Computed values

compound; space group; case; experiment; method; remark; result
orthorhombic BaBiO2Cl; Cmcm, orthorhombic; -; -; DFT-PBEsol; -; maximum phonon frequency at Γ (simulation cell) 547.9 cm-1
WGeSi; -; (001) film, thickness ≈ 12 Å, indexed as {101} in the underlying tetragonal cell, Ti substituted for the outermost Ge; -; DFT-PBE; -; DOS within ~0.2 eV of E_F 0.710 states/eV per atom
ZnSnO3; C2/m; -; -; DFT-PBE; doubtful; directional harmonic mean hole mass ⟨1/m_h*⟩⁻¹ 3.428 m₀
monoclinic gallium aluminum antimonide GaAlSb2(010) slab; Cm, monoclinic; t_film = 11.0 Å; -; DFT (r2SCAN); -; work function φ 4.34 eV
monoclinic Ti4N4SO; Cm, monoclinic; -; -; PBEsol+U; -; theoretical E_gap 1.86 eV
trigonal hafnium oxide HfO2; P-3m1, trigonal; sheet, 3 ML; HfO2 (phase not stated): electron affinity 2.7 eV; HSE06@PBE; -; electron affinity (EA) 2.61 eV
trigonal calcium lead iodide Ca3PbI8; P-3m1, trigonal; -; -; r2SCAN+rVV10; -; heat of formation -1.84 eV per atom
orthorhombic HfNbZr2Ti2N6; Amm2, orthorhombic; -; -; RPBE; -; theoretical E_gap 0.00 eV
tetragonal cobalt nickel hydride CoNiH2; P4/mmm, tetragonal; -; -; AM05; doubtful: it includes the strain energy of another functional's geometry; energy relative to the composition-weighted average of NiH and CoH in their Fm-3m forms 41.58 meV/atom
monoclinic Ba2LaSbO6(010) slab; C2/m, monoclinic; t_film = 9.1 Å; -; PBE+D3(BJ); -; surface energy σ 1.52 J m-2
rhombohedral Fe-Pt-Ni compound FePt2Ni; R3m, rhombohedral; -; -; DFT-PBE; -; net magnetization 0.99 Bohr magnetons per atom
trigonal Al2NP; P3m1, trigonal; -; -; DFT-PBE; -; heat of formation -0.68 eV per atom
trigonal indium gallium scandium nitride InGaSc2N4; P3m1, trigonal; neutral Sc self-interstitial, 32-atom supercell, referenced to the pure elements; -; DFT (r2SCAN); -; formation energy 2.73 eV
FeCo4; I4/mmm; neutral Fe vacancy, 25-atom cell; -; DFT-PBE; -; "DOS within ~0.4 eV of E_F 1.119 states/eV per atom; near-E_F spin polarization -64.53 %; M_tot per cell 43.28 Bohr magnetons; highest spin magnetic moment among all atomic sites 2.670 Bohr magnetons"
MnP-type WP(100) slab; Pnma, orthorhombic; t_film = 11.5 Å; -; PBE+rVV10L; -; DOS within ~0.2 eV of E_F 0.494 states/eV per atom
CsGaS2-mC16; C2/c, monoclinic; neutral Ga vacancy, 32 atoms per supercell; -; DFT-PBEsol; doubtful; M_tot per cell 0.988 Bohr magnetons